The (11-20) surface of MgSn4Te5 (R-3m) (6.6 Å film) was studied in PBEsol, where its specific surface energy equals 0.47 J m⁻².